Simulation summary

hexagonal ordered In₀.₅Ga₀.₅S₀.₅Se₀.₅ [P6̄m2]
functional: r2SCAN+D3(BJ)
remark: doubtful: it includes the strain energy of another functional's geometry
formation enthalpy: -0.7 eV per atom

InGa2Al3N6 [Cm]
functional: DFT (PBEsol)
formation enthalpy: -0.9 eV per atom